First-principles data

With DFT (PBEsol), we obtain for IrRh2 (I4/mmm) a bulk resistivity at room temperature of 5 μΩ cm.

Calculations on NbVW2 (Cmmm) with r2SCAN meta-GGA yield a bulk resistivity at room temperature of 8 μΩ cm.

With r2SCAN meta-GGA, we obtain for TiV2N (P4/nmm) a bulk resistivity at room temperature of 40 μΩ cm.

Calculations on BPd3 (P6322) with r2SCAN meta-GGA yield a bulk resistivity at room temperature of 11 μΩ cm. Experiment gives BPd3 (Pnma) a resistivity of 10 μΩ cm (293 K).

With DFT (PBEsol), we obtain for CuZnZr (P-6m2) (using the ZrAuCu cell parameters) (remark: doubtful) a bulk resistivity at room temperature of 48 μΩ cm.

With DFT (PBEsol), we obtain for CHfInV (P-3m1) (using the TiVInC cell parameters) a bulk resistivity at room temperature of 34 μΩ cm.

With DFT (PBEsol), we obtain for AsLa2Se (R-3m) a bulk resistivity at room temperature of 18 μΩ cm.

Calculations on Mo2Ga (I4/mmm) with DFT (PBEsol) yield a bulk resistivity at room temperature of 54 μΩ cm.